First-principles data

TaW2Mo (Fm-3m, no. 225), neutral tungsten-site vacancy, 32 atoms per supercell, pure elements as reference; SevenNet-l3i5 (machine-learned potential); formation enthalpy: 2.98 eV
ordered Hf0.5Ti1.5VSi2Ge (Pmm2, no. 25); PBEsol; formation energy from the elements: -0.47 eV/atom
MgScGa (P31m), neutral Sc vacancy, 27-atom cell; MGGAC; density of states N(E) averaged over approximately E_F ± 0.4 eV: 0.406 states/eV per atom
ScTiO (P4/nmm, no. 129), (110)-oriented surface, thickness t = 4.4 Å; HSE06; E_vac − E_F: 3.22 eV
Ag8Ge (I4/mmm, no. 139), (100)-oriented surface, thickness t = 17.2 Å; r²SCAN+SOC; computed bandgap: 0.00 eV
Au6In (P4/mmm, no. 123); r²SCAN+SOC; density of states N(E) averaged over approximately E_F ± 0.4 eV: 0.315 states/eV per atom
antiperovskite MgCo3C, substitutional lithium on the magnesium site, site fraction 1/8; rev-vdW-DF2; density of states N(E) averaged over approximately E_F ± 0.4 eV: 0.947 states/eV per atom; degree of spin polarisation around E_F: -28.69 %; maximum spin magnetic moment on a single atom: 0.434 μ_B
La2NiAg (P21/m), neutral Ag vacancy, 32-atom cell; r²SCAN+SOC; density of states N(E) averaged over approximately E_F ± 0.4 eV: 0.859 states/eV per atom